Calculated properties

bulk solid CrF3 (R-3c), etch reaction CrF3(s) + 3 Hacac(g) → Cr(acac)3(g) + 3 HF(g)
functional: r²SCAN+rVV10
net reaction energy per atom removed: 1.27 eV

neutral Os atom interacting with a neutral Ir atom in vacuum, lowest state found, referenced to the free atoms
functional: scalar-relativistic CCSD(T)
remark: not checked against measurements; lacks spin-orbit coupling, which matters here
pair potential V(r) at r = 1.8 Å: 0.489 eV

rock-salt MgO, Hf-for-Mg substitution, 1 × 10²⁰ cm⁻³ defects in the +1 charge state, 1 unpaired electron each, excluding scattering by free carriers
functional: HSE06 (partly with r²SCAN force constants) + T-matrix and Boltzmann transport
remark: the same calculation in r2SCAN missed its lab check on dopants that give free carriers; the defect's scattering is probably a little low; leaves out scattering by the defect's spin or reorientation
κ_lat at room temperature with boundary scattering (L = 20 nm): 15.6 W/(m K)
κ_lat at room temperature with boundary scattering (L = 100 nm): 22.4 W/(m K)
κ_lat at room temperature with boundary scattering (L = 1000 nm): 28.0 W/(m K)

reaction Sc(Me-amd)2* → Sc(CH3NC(CH3)NCH2)(Me-amd)* + H* on Sc/Si-terminated ScSi(010) (axes c < a < b), Me-amd: N,N'-dimethylacetamidinate
functional: optB88-vdW//rev-vdW-DF2
remark: this method puts whole depositions too far uphill
energy of reaction with all species adsorbed separately: -0.01 eV

(2×1)-reconstructed Ge(100) surface with each dimer atom capped by a single Br, etch step (*Ge)2GeBr2 + HBr(g) → (*Ge)GeBr3 + *GeH (HBr breaking the Ge-Ge back bond; once the site has reacted with 1 HBr), 1.28 nm² slab model
functional: rev-vdW-DF2//r²SCAN+rVV10
remark: not checked against measurements; includes the strain of a crowded layer
reactant adsorption energy (negative if bound): -0.23 eV
E(product) − E(separated reactants): -0.12 eV

[WO3(C2H4O2)(H2O)]2− in water, octahedral, singlet, ligand bound by 2 alcohol O; ligand, in any protonation state: ethylene glycol
functional: ωB97M-V/SMD//B3LYP-D4 with 12 explicit outer waters
intrinsic atomic orbital charge summed over the explicit outer waters: -0.53 e

N replacing O, plus added F, near the interface of an amorphous HfO2 layer on amorphous In2O3, 0.6 Å from interface 1 on the amorphous In2O3 side
functional: HSE06
remark: one site in one model; the defect moves or rebonds away from this site; its depth differs with its charge; this method missed its lab check
isotropic N-14 hyperfine coupling constant of the atom with the largest spin density, charge state +3: 43.8 MHz

fluorine-terminated bixbyite-type Y2O3(111) with a F surface density of 3.1 nm⁻², reaction Y* + 3 F* + Ga(NMe2)3(g) → Y vacancy + YF2(NMe2)(g) + GaF(NMe2)2(g) at a top Y atom (originally bonded to 3 O and 3 F), A = 1.94 nm² per surface cell
functional: HSE06-D3(BJ)//r²SCAN+rVV10
remark: r2SCAN+rVV10 missed its lab check on which materials etch
net reaction energy per atom removed: 9.18 eV

reaction Hf(MeCp)(CH3)* → Hf(MeCp)* + CH3* on Si-terminated HfSi(210) (axes b < c < a)
functional: optB88-vdW//rev-vdW-DF2
remark: this method puts whole depositions too far uphill
energy of reaction with all species adsorbed separately: 1.05 eV

one H2O molecule on free-standing graphene with a four-atom hole (one C and its three neighbours)
functional: HSE06-D3(BJ) on r²SCAN+rVV10 geometries
remark: r2SCAN+rVV10 missed its lab check on the few such cases measured; partly strain, at r2SCAN+rVV10's lattice constant
permeation TS energy (gas-phase reference): 2.88 eV

reaction CH3CH2OH* + F* → CH3CH2O* + HF* on Rh(111) precovered with 9.9 F per nm², lateral cell area: 1.01 nm²
functional: rev-vdW-DF2
r(O···H) of the scissile bond in the transition structure: 1.51 Å
transition-state H–F distance for the bond being formed: 1.00 Å
ν_imag of the transition state (magnitude, slab frozen): 101 cm^-1
transition-state net Bader charge of the adsorbate: -0.25 e
ΔE_ZPE‡ for the forward reaction: -0.07 eV

SiO2/4H-SiC (polar faces), added F atom (bonded to 2 Si at 1.69 to 1.84 Å with an angle of 167°; 1.0 Å into the amorphous SiO2 from the interface at the Si face (0001) of 4H-SiC) at an O vacancy with added F (charge +1; 0.9 Å into the amorphous SiO2 from the interface at the Si face (0001) of 4H-SiC) in a stack
functional: PBEsol ΔSCF on HSE06 geometries
remark: atoms' shifts narrowly missed their lab check; one small model of the interface
F 1s BE (vs. 4H-SiC VBM, calibrated to one measured line): 687.92 eV

gaseous NbCl4(NEtMe)⁻, doublet, anion of: tetrachloro(ethylmethylamido)niobium
functional: ωB97X-D3(BJ)
zero-point vibrational energy (ZPVE): 3.152 eV

amorphous GeSe2 network, one CO2 molecule, at one supercell's bottleneck, with a closest O–Se contact of 2.83 Å and its centre 2.42 Å from the nearest atom of the empty host
functional: PBE0-D3(BJ) on r²SCAN+rVV10 geometries
remark: not checked against measurements; a learned potential made the glass
activation energy for permeation, from the gas phase to the top of the easiest path through the glass: 0.70 eV
activation energy for diffusion, from the most stable site to the top of the easiest path through the glass: 0.98 eV

theta-Al2O3 (C2/m), O vacancy, 3-fold Al-coordinated O site, mean distance 1.83 Å, total magnetic moment 1 μB for q = +1 and 0 μB for q = 0, metastable configuration for q = 0
functional: HSE06 + one-dimensional multiphonon theory
remark: one charge is never the lowest (negative U); other routes probably dominate; such values missed their lab check badly, and real capture can be far faster
direct multiphonon electron capture cross-section at room temperature, charge state +1: 4e-17 cm²
direct multiphonon electron capture cross-section at 150 K, charge state +1: 2.5e-17 cm²
direct multiphonon electron capture cross-section at 450 K, charge state +1: 1.1e-16 cm²
electron capture coefficient Cn at room temperature by direct multiphonon capture, initial charge state +1: 7.5e-10 cm³/s
thermal activation energy of σn near 300 K, electron capture at q = +1: 0.05 eV

amorphous ZrO2 on amorphous Al2O3, Al atom (bonded to 3 O at 1.79 to 1.94 Å; 1.6 Å from the defect's centre; 4.1 Å into the amorphous Al2O3 from the interface) at an O vacancy (charge 0; 3.0 Å into the amorphous Al2O3 from the interface) in a stack
functional: HSE06 ΔSCF
remark: atoms' shifts narrowly missed their lab check; one small model of the interface; the frozen core made Al's shifts 12% off in test molecules
XPS binding-energy shift of Al 2p from the same atom's defect-free value: -1.17 eV

non-crystalline In-Zn oxide of metal composition In:Zn = 1:1, O atom (bonded to 3 In and 1 Zn; 3.60 Å from the defect) at an O vacancy (charge 0; the missing O was bonded to 3 In; nearest metals In at 2.0 Å, In at 2.3 Å, In at 2.6 Å, Zn at 3.2 Å and Zn at 3.3 Å)
functional: r²SCAN
remark: not checked against measurements; a learned potential made the glass; it may ionize in a larger cell; with the core hole its sign may differ
initial-state oxygen 1s core-electron binding energy minus its mean value in the film without defects: 0.44 eV
initial-state O 1s core-level shift (CLS) from the same atom's binding energy in the pristine structure: -0.04 eV

Al(C2H5)3 adsorbed on Al/Rh-terminated RhAl(110) precovered with 4.0 C2H5 per nm², 1.01 nm² cell
functional: r²SCAN+rVV10//rev-vdW-DF2
remark: the same calculation in rev-vdW-DF2 missed its lab check on clean surfaces; it may split as it lands
ΔE_ads (negative for stable adsorption): -1.41 eV
E_ads − E_ads(clean surface), positive if weaker: 0.58 eV

dissociation of adsorbed Si3H8 into adsorbed SiH3SiHSiH3 and H on the I-covered, Si-terminated Mo3Si(110) surface (5.9 I nm⁻²), lateral cell area: 1.35 nm²
functional: optB88-vdW//rev-vdW-DF2
remark: the same calculation in rev-vdW-DF2 missed its lab check on clean surfaces' barriers; the layer rearranges into a higher form than its reference, and a lower one may exist; it binds differently on the clean surface
ETS(covered) − ETS(clean), both relative to the gas phase: 2.24 eV

wurtzite ZnO (P63mc), Pb on Zn's site, neutral
functional: HSE06
minimum principal value of the onsite force-constant tensor Φii of the lead atom: 11.6 eV/Å²
on-site force constant of Pb along the intermediate principal axis: 12.2 eV/Å²
maximum principal value of the onsite force-constant tensor Φii of the lead atom: 12.2 eV/Å²

reaction Ir(CH2CHCH2)(CO)3(g) + 6 N2O(g) → Ir(s) + 3 CO2(g) + 3 CO(g) + 5/2 H2(g) + 6 N2(g)
functional: r²SCAN+rVV10//rev-vdW-DF2
remark: this method missed its lab check, putting depositions too far uphill
reaction energy (electronic): -12.09 eV
Gibbs free energy of reaction at 200 °C and 1 bar partial pressure of each gas: -17.80 eV
Gibbs free energy of reaction at 300 °C and 1 bar partial pressure of each gas: -18.81 eV
Gibbs free energy of reaction at 400 °C and 1 bar partial pressure of each gas: -19.83 eV

metathesis reaction Co(CH2CHCH2)(CO)3 + TiCl4 → CoCl(CO)3 + Ti(CH2CHCH2)Cl3 in the gas phase
functional: transition-state theory with Eckart tunneling on ωB97M-V//ωB97X-D3(BJ)
remark: not checked against measurements; needs a change of spin, so may be far slower; another path, which needs no crossing of spins, may set the rate
base-10 logarithm of the probability of reaction per collision on the triplet surface at 100 °C in the high-pressure limit: -15.3
base-10 logarithm of the probability of reaction per collision on the triplet surface at 200 °C in the high-pressure limit: -12.8
base-10 logarithm of the probability of reaction per collision on the triplet surface at 300 °C in the high-pressure limit: -11.2
base-10 logarithm of the probability of reaction per collision on the triplet surface at 400 °C in the high-pressure limit: -10.1

zircon-type HfSiO4, Zn-for-Hf substitution, spin state with total moment 1 μB for defect charge -1 and 0 μB for defect charge -2
functional: DD-r²SCAN
remark: one charge is never the lowest (negative U); such values missed their lab check
ΔE_rel at q = -1, initial geometry q = -2: 1.15 eV
Huang-Rhys parameter for charge state -1, from the relaxed geometry of charge state -2: 31
effective phonon energy ħΩ in charge state -1, along the -1/-2 configuration coordinate: 30 meV
ΔE_rel at q = -2, initial geometry q = -1: 1.51 eV
Huang-Rhys parameter for charge state -2, from the relaxed geometry of charge state -1: 39
effective phonon energy ħΩ in charge state -2, along the -1/-2 configuration coordinate: 34 meV

formation of CH3* and OH* from CH3OH* on molybdenum (110) precovered with (CH3)3CN at an areal density of 2.9 × 10¹⁴ cm⁻², lateral cell area: 1.75 nm²
functional: harmonic transition-state theory on RPBE//rev-vdW-DF2
remark: a structure isn't fully relaxed; a lower path, on which other bonds change too, may exist; the reactant is unbound in this method, so this means little
200 °C forward rate constant, log10(k/s⁻¹): 2.0
300 °C forward rate constant, log10(k/s⁻¹): 4.1
400 °C forward rate constant, log10(k/s⁻¹): 5.6

amorphous indium gallium zinc oxide with an atomic ratio of In:Ga:Zn = 4:1:1, In atom (with a share of the trapped electrons; neighbours O at 2.10, 2.17, 2.24 and 2.29 Å; nearest metal In at 2.92 Å; 1.67 Å from the defect) at an O vacancy with one H 4.1 Å away (charge -1; as H on metal; the missing O was bonded to 3 In and 1 Ga; the metals nearest to the vacant site are In at 1.6 Å, In at 1.7 Å, In at 2.5 Å, In at 3.3 Å and In at 3.4 Å)
functional: HSE06 ΔSCF on r²SCAN geometries
remark: not checked against measurements; a learned potential made the glass; it may ionize in a larger cell; metals trap two of the electrons, and in HSE06 such forms are almost never as stable as charge +1; without the cell's charged background, about 0.2 eV higher per unit of positive charge
ΔEB(In 3d) with respect to the pristine-film In average: -0.63 eV

pristine (110) surface of rutile SnO2, ordered monolayer of the carboxylic acid C13H10O2 (R-COOH → RCOO* + H*, R = biphenyl-4-yl, H* on a surface anion), 2.33 molecules/nm², 1 per cell
functional: rev-vdW-DF2
remark: this kind of calculation missed its lab check; sensitive to the slab's thickness; such tilts were far too large
angle between the chain axis and the surface normal: 57 °

non-crystalline In-Ga oxide of metal composition In:Ga = 1:5, O atom (of those within 4 Å) whose 1s level changes most at interstitial H (charge -1)
functional: LAK ΔSCF on r²SCAN geometries
remark: not checked against measurements; a learned potential made the glass; without the cell's charged background, about 0.2 eV higher per unit of positive charge; some sites include a lasting rearrangement of the glass; most sites probably have a lower form
O 1s core-level binding energy shift relative to the O average in the defect-free film, averaged over the 5 sites bonded to 1 In and 3 Ga: -0.23 eV

fully OH- and H-capped GaAs(110), with one OH atop each uppermost Ga and one H atop each uppermost As, etch step *Ga + *AsH + HF(g) + NH3(g) → *Ga-F + *AsH-H + NH3(g) (HF splitting its H-F bond over Ga and AsH, with NH3 as the proton's relay), A = 1.35 nm² per surface cell
functional: RPBE//r²SCAN+rVV10
remark: not checked against measurements; other bonds change too; the surface is metastable, as it has a lower form
reaction energy from the separated reactants to the separated products: 0.96 eV
E(adsorbed products) − E(separated reactants): 0.69 eV

bare zinc-blende ZnS(110), surface Zn atom (bonded to 3 S, and to N of the adsorbate; level with the adsorbate-free surface's top heavy atom) beside intact adsorbed SiMe3(NMe2), at a coverage of 0.82/nm²
functional: r²SCAN ΔSCF on r²SCAN+rVV10 geometries
remark: its lab check passed, but had no case like this
ΔEB(Zn 2p3/2) relative to the substrate line: -0.24 eV
Zn 2p3/2 initial-state shift vs. the substrate line: -0.51 eV
final-state contribution to the Zn 2p3/2 core-level shift relative to the substrate peak: 0.27 eV

TS1 for Ge-O cleavage of Ge(OH)3-OGe(OH)3 (GeO2 cluster model) by aqueous F⁻, 4 further explicit waters, etchant at 1 mol/L, associative path; at this point: Ge-F forms
functional: ωB97M-V/SMD//B3LYP-D4
Ge(central)–O(leaving) Wiberg index: 0.73
IAO charge on the central Ge atom: 1.74 e
q_IAO(leaving O): -0.94 e
WBI of the forming Ge–F bond: 0.20

hexagonal Zr (P63/mmc), Ru_Zr at the prismatic ⟨a⟩ edge dislocation, b = 1/3⟨11-20⟩, line direction [0001], slip plane (1-100), one defect per 10.2 Å of dislocation line
functional: PBEsol
remark: the same calculation in r2SCAN missed its lab check in other metals
Eb to the dislocation, positive if attractive: 1.22 eV

a free-standing (110) film of 6 cation layers cut from rutile (P42/mnm) GeO2, 2×1 cell, bare, doped with 2 Y for Ge and 1 O vacancy per 36 Å² cell, dopants in the outermost cation layer
functional: r²SCAN+rVV10
remark: not checked against measurements
solution energy (taking up bixbyite Y2O3 and giving off rutile GeO2): -0.042 eV per Y
change in the vacuum level difference across the slab relative to the undoped slab (surface closer to the dopants minus surface farther away): -0.60 eV